With HSE, we obtain for Mo2Sn3Pb in Fmm2, No. 42 a volume per atom of 20.9 Å^3/atom. With LDA, we obtain for BaSr2Tl3S3Cl3 in Cm, No. 8 a volume per atom of 29.2 Å^3/atom. With PET-OMat-S (machine-learned potential), we obtain for La3ZnN in P4/mmm, No. 123 a volume per atom of 24.5 Å^3/atom. With LDA, we obtain for Ni2SnGe3 in Pn-3m, No. 224 a volume per atom of 15.9 Å^3/atom.